First-principles data

HSE06 ΔSCF on r2SCAN geometries run on periclase (MgO), Mg-site Al complexed with a Mg vacancy (Al_Mg–V_Mg), charge -1, atom: Al with 6 O at 1.90 to 2.07 Å, part of the defect (remark: such values missed their lab check, which had only other elements) finished: core-level Al 2p binding-energy shift (relative to Al on Mg's site at charge +1) = -0.84 eV
PBEsol at r2SCAN's lattice run on hexagonal La2O3 [P-3m1], Si on La's site next to a vacancy of La, charge -2, C1 but nearly Cs symmetry finished: mean distance from Si to 4 O neighbours (for the defect's Si) = 1.668 Å
PBEsol ΔSCF on r2SCAN+rVV10 geometries run on dried amorphous SiO2, with strained, exposed Si and 1.4 free OH per nm², C atom (bonded to 3 H and Si; C-Si 1.84 Å) of intact adsorbed SiMe3(OEt), coverage 0.69 per nm² (remark: not checked against measurements; one small patch, and a learned potential made the glass; the surface is metastable, as it has a lower form) finished: core-level C 1s binding-energy shift (relative to C bonded to 3 H and Si in gaseous SiMe3(OEt), 1.86 Å from its heavy neighbour) = 0.15 eV
RPBE//r2SCAN+rVV10 run on adsorbate-free InP(110), etch step CH3Cl(g) → CH3 (on 1 P) + Cl (on 1 In) (CH3Cl breaking its C-Cl bond), 1.47 nm² supercell (remark: not checked against measurements) finished: activation barrier (from the adsorbed state) = 0.70 eV, transition-state energy (relative to the separated reactants) = 0.70 eV, reverse barrier = 1.79 eV
r2SCAN with semicore states run on amorphous InZnO_x (In/Zn = 5/1), O atom (bonded to 4 In at 2.09 to 2.24 Å), melt-quench model no. 7, without defects (remark: such values missed their lab check; a learned potential made the glass) finished: quadrupole coupling C_Q of ¹⁷O = 3.24 MHz
rev-vdW-DF2//r2SCAN+rVV10 run on H-terminated Si(110) (one H per top Si atom) with 7.2 H per nm² replaced by I, removal of one surface atom as SiI2(g), 1.25 nm² supercell (remark: not checked against measurements; a rebuilt layer, which a real surface needn't reach; an upper bound) finished: removal energy (at the easiest site found, with any ligands taken from the surface) = 3.61 eV
HSE06-D3(BJ)//r2SCAN+rVV10 run on β-Si3N4(0001) surface with 6.0 NH2 groups and 6.0 NH groups per nm², etch step (*N)SiF3 + H2S(g) → *NH + SiF3(SH)(g) (H2S breaking the last Si-N back bond; once the site has reacted with 2 HF; the site also has a dative bond), cell area 1.50 nm² (remark: other bonds change too; the reference surface relaxed to a lower form) finished: calculated gap of the thin slab with its surface states (at the transition state) = 4.83 eV, calculated gap of the thin slab with its surface states (after the step, with any gaseous product gone) = 4.20 eV, highest occupied level of the slab (after the step, with any gaseous product gone, relative to vacuum) = -4.94 eV, lowest unoccupied level of the slab (after the step, with any gaseous product gone, relative to vacuum) = -0.74 eV
RPBE on rescaled rev-vdW-DF2 geometries run on outward B diffusion at the (100) surface of ferromagnetic Ni, 1.8 boron atoms per square nanometer, reaching the best surface site from the best buried site no deeper than 2.15 Å (remark: not checked against measurements; a host atom moved far off its site) finished: overall barrier (without zero-point energy) = 0.57 eV